First-principles data

| crystal | space group | theory | result |
|---|---|---|---|
| YIn(AsO4)2 | I-4m2 | r2SCAN | shear modulus 59.7 GPa; Young's modulus 157 GPa; Poisson ratio 0.32; density 5.28 g/cm³; hydrostatic bulk modulus 136 GPa; universal anisotropy index 1.8 |
| Na3CmF8 | I4/mmm | r2SCAN | permittivity at 633 nm (ε1) 2.5; permittivity at 633 nm (ε2) 0.71 |
| Nb14RuIr | Cmmm | r2SCAN | energy of formation -0.17 eV per atom |
| Cs2CePr2Se6 | C2/m | r²SCAN+rVV10 | volume 36.9 Å³ per atom |
| ordered Mg0.75Cd0.25CO3 | R32 | r2SCAN | mean electron mass 0.99 electron masses |
| Mg6Sn3Bi | Cmc21 | r2SCAN | calculated band gap with spin-orbit coupling 0.00 eV |
| Ca3Ni2P3 | Cmcm | r2SCAN | mean Bader charge (Ca) 1.39 e; mean Bader charge (Ni) -0.34 e; mean Bader charge (P) -1.16 e |
| Ag5Sn2 | C2/c | r2SCAN | plasma frequency 4.89 eV; rms Fermi velocity 7.84 ×10⁵ m/s; resistivity times mean free path 17.4 ×10⁻¹⁶ Ω m²; lowest plasma frequency 4.54 eV; highest plasma frequency 5.22 eV; resistivity times mean free path along best axis 16.1 ×10⁻¹⁶ Ω m² |